surface reaction MoCl(ads) → Mo(ads) + Cl(ads) on Mo(321) / optB88-vdW//rev-vdW-DF2 (remark: the same calculation in rev-vdW-DF2 missed its lab check) / activation barrier from the adsorbed reactant 0.22 eV
CCHCCHCHCHCO(a) → CHCHCHCCHC(a) + CO(a) on the rhodium (111) surface / rev-vdW-DF2 (remark: this method missed its lab check) / activation barrier from the adsorbed reactant 0.75 eV
reaction RuCp2* → Ru(cyclo[CCHCHCHCH])(Cp)* + H* on Ru(0001) precovered with 5.0 O per nm², supercell area of 1.59 nm² / rev-vdW-DF2 (remark: this method missed its lab check on clean surfaces' barriers) / activation barrier from the adsorbed reactant 0.29 eV / energy of the transition state less that on the clean surface, both relative to the gas 0.13 eV
CH₃NH* -> CH₂NH* + H* on IrSi(011) with Si termination, in the b < a < c setting / r2SCAN+rVV10//rev-vdW-DF2 (remark: the same calculation in rev-vdW-DF2 missed its lab check) / activation barrier from the adsorbed reactant 0.80 eV